crystal; space group; system; theory; remark; result
the transition state of the gas-phase protolysis MoCl4 + CH3SH → Mo(CH3S)Cl3 + HCl; -; triplet path; ωB97X-D3(BJ); -; "r(Mo–Cl) for the bond being broken 2.59 angstrom; Mo-Cl Mayer bond order (breaking bond) 0.54; r(H–S) for the bond being broken 1.67 angstrom; H-S Mayer bond order (breaking bond) 0.41; length of the developing molybdenum–sulfur bond 2.38 angstrom; Mayer bond index for the forming Mo-S bond 0.91"
bare Cu(111); -; reaction Pt(MeCp)Me3 → Pt(MeCp)Me2* + Me* (dissociative adsorption), 0.88 nm² cell; r2SCAN+rVV10; other bonds change too; difference in zero-point energy between the product and the separated reactants (product minus reactants) -0.08 eV
C-type scandium(III) oxide; -; Fe-for-Sc substitution (Fe_Sc), at the 8a Wyckoff position with 6 O nearest neighbours, average distance 2.12 Å; r2SCAN with HSE06 band edges; this method missed its lab check; maximum stable charge state, q_max 2 e
[Sn(H3SiO4)2(H2O)2](aq); -; "seesaw, singlet, ligand bound by 2 O, protonated at O ×6; ligand, in any protonation state: silicate"; ωB97M-V/SMD//B3LYP-D4 with no outer waters; -; "intrinsic atomic orbital (IAO) charge of the Sn atom 1.13 e; average net charge per H3SiO4 ligand from IAO population analysis -0.72 e; mean IAO fragment charge per aquo ligand 0.15 e; IAO charge on the most positive H 0.430 e"
niobium at the Σ3 (112)[1-10] symmetric tilt grain boundary in fcc iridium; -; solute on the Ir site 1.4 Å away from the interface plane, boundary area of 0.72 nm² per solute atom; r²SCAN; this method missed its lab check; E_seg vs. substitutional solute in bulk Ir (E_seg < 0: segregation favored) 0.22 eV
wurtzite BeO; P63mc; Li on Be's site next to interstitial H, charge 0; r²SCAN; such values missed their lab check; "initial-state chemical shift of the oxygen 1s binding energy for one atom 1.7 Å from the centre of the defect, referenced to the perfect lattice -0.57 eV; initial-state chemical shift of the oxygen 1s binding energy for one atom 1.8 Å from the centre of the defect, referenced to the perfect lattice 1.72 eV; initial-state O 1s core-level binding-energy shift relative to the perfect crystal, averaged over 2 atoms 1.9 Å from the defect center -0.81 eV; initial-state chemical shift of the oxygen 1s binding energy for one atom 2.7 Å from the centre of the defect, referenced to the perfect lattice 0.23 eV; initial-state O 1s core-level binding-energy shift relative to the perfect crystal, averaged over 2 atoms 3.1 Å from the defect center 0.10 eV"
a-Ga-Zn-O (cation ratio Ga:Zn = 2:1); -; "Ga atom (bonded to 4 O and 1 H; to 5 O without the defect; 1.79 Å from the defect) at an O vacancy holding one H (charge +1; as H on metal; the missing O was bonded to 2 Ga and 2 Zn; nearest metals Zn at 1.9 Å, Ga at 1.9 Å, Zn at 2.4 Å, Ga at 2.4 Å and Zn at 3.4 Å)"; HSE06 on r2SCAN geometries; "such values missed their lab check; a learned potential made the glass"; ⁷¹Ga quadrupolar coupling constant C_Q -21.4 MHz
nickel; #225; free-standing (111) nanofilm (thickness 0.4 nm), 2-monolayer film, J ∥ [10-1], 300 K; RPBE on rescaled PBEsol geometries; not checked against measurements; "conductance per unit width in the ballistic limit (Fermi energy shifted by -0.2 eV) 8.80 G₀/nm; conductance per unit width in the ballistic limit (Fermi energy shifted by -0.1 eV) 8.50 G₀/nm; conductance per unit width in the ballistic limit (Fermi energy shifted by +0.1 eV) 9.31 G₀/nm; conductance per unit width in the ballistic limit (Fermi energy shifted by +0.2 eV) 9.55 G₀/nm"
monoclinic gallia; -; Li–Li defect pair (Li_i–Li_Ga), charge 0, spin 1/2, on the Ga site with 4 O at a mean 1.84 Å, about C1 symmetry, nucleus: O with 2 Ga at 1.88 to 2.00 Å and 1 Li at 1.90 Å, with the most spin; HSE06; a lower, rearranged state exists; "¹⁷O principal hyperfine coupling constant (smallest in magnitude) 55.5 MHz; ¹⁷O principal hyperfine coupling constant (middle by magnitude) 58.2 MHz; ¹⁷O A-tensor eigenvalue of largest magnitude -314 MHz; core correction A_1c to the ¹⁷O Fermi-contact hyperfine coupling 105 MHz"
amorphous Ga-Zn oxide (Ga:Zn = 1:5); -; "O atom (bonded to 4 Zn; 3.91 Å from the defect) at interstitial H (charge +1; as a hydroxyl; nearest metals Zn at 2.5 Å, Zn at 2.5 Å, Ga at 2.7 Å, Zn at 2.9 Å and Zn at 3.3 Å)"; r²SCAN; "such values missed their lab check; a learned potential made the glass"; "¹⁷O C_Q 2.36 MHz; EFG asymmetry parameter η 0.44"
WZ AlN(0001) between (0001)-oriented ruthenium plates with no voltage across them; -; 8 cation planes thick, hcp Ru strained to fit the film, abrupt single-domain model, with 1 N added for each outermost cation at its top interface, polarized away from the top interface; RPBE on r2SCAN+rVV10 geometries; "not checked against measurements; sensitive to the k-mesh in the reference capacitor"; ΔΦ_Bn (top interface, vs. stoichiometric interface) 0.24 eV
bare Re(0001); -; ordered monolayer of the amine C10H6F17N (R-NH2 → RNH2*, R = 1H,1H,2H,2H-perfluorodecyl); optB88-vdW on rev-vdW-DF2 geometries; this kind of calculation missed its lab check; grafting density giving the lowest per-molecule energy (of 2.54, 3.05 and 3.81) 2.54 molecules/nm²
w-aluminium nitride; -; vacancy–Zr defect pair (Vac_N–Zr_Al), charge -1, spin 1/2, about Cs symmetry, nucleus: Zr with 4 N at 2.12 to 2.86 Å, part of the defect and with the most spin; DD-PBE0 on HSE06 geometries; -; integrated spin magnetization in the atom's Voronoi volume 0.353 electrons
ZB gallium(III) arsenide; -; vacancy–As defect pair (Vac_Ga–As_Ga), charge -2, spin 1/2, about Cs symmetry, nucleus: Ga with 4 As at 2.45 to 2.46 Å, 10.23 Å from the atom with the most spin, mean of 2 alike; HSE06; -; "integrated spin magnetization in the atom's Voronoi volume 0.007 electrons; local s-channel spin population (PAW-sphere projection) 0.003 electrons; p-projected spin magnetization within the atom's PAW sphere 0.003 electrons"
a-In-Zn-O (cation ratio In:Zn = 1:3); -; "O atom (bonded to 1 In and 3 Zn; 2.61 Å from the defect) at interstitial H (charge -1; as H on metal; nearest metals Zn at 1.6 Å, Zn at 2.4 Å, Zn at 2.4 Å, Zn at 2.7 Å and Zn at 3.2 Å)"; LAK on r2SCAN geometries; "such values missed their lab check; a learned potential made the glass; usually not the lowest form at this charge; includes a lasting rearrangement of the glass; the sign means little, as η is near 1"; ¹⁷O C_Q -1.71 MHz
HfN(100) slab, initially bare, with F surface coverage of 14.7 atoms per square nanometre; -; surface unit cell of 0.81 nm²; r2SCAN+rVV10; "a rebuilt layer, which a real surface needn't reach; r2SCAN+rVV10's magnetism here may be an artefact"; "electron work function 5.76 eV; ΔΦ relative to the unmodified surface 3.31 eV"